Within GAM, LiGaGeSe4 [I-4] is found to have a mean electron effective mass of 0.27 electron masses.
Within PBEsol, AsO3Sc [R3m, no. 160] is found to have a mean electron effective mass of 1.08 electron masses.